Simulation summary

Calculations on the gas-phase dissociative electron attachment e⁻ + SiF(NMe2)3 → SiF(NMe2)2⁻ + NMe2 with ωB97M-V//ωB97X-D3(BJ) (remark: not checked against measurements) yield a thermochemical reaction threshold ΔE(0 K) of 2.99 eV.
Calculations on the gas-phase dissociative ionization e⁻ + SiH2(PMe3) → SiH(PMe3)⁺ + H + 2 e⁻ with B2GP-PLYP-D3(BJ)//ωB97X-D3(BJ) (remark: not checked against measurements) yield a thermochemical reaction threshold ΔE(0 K) of 9.32 eV.
With ωB97M-V//ωB97X-D3(BJ), we obtain for the gas-phase dissociative ionization e⁻ + SeMe(NCO) → SeMe⁺ + NCO + 2 e⁻ (remark: not checked against measurements) a thermochemical reaction threshold ΔE(0 K) of 11.40 eV.
Calculations on the gas-phase ion-pair formation e⁻ + NiCp → Ni⁺ + Cp⁻ + e⁻ with ωB97M-V//ωB97X-D3(BJ) (remark: not checked against measurements; unsure, as CCSD(T) disagrees) yield a thermochemical reaction threshold ΔE(0 K) of 8.65 eV.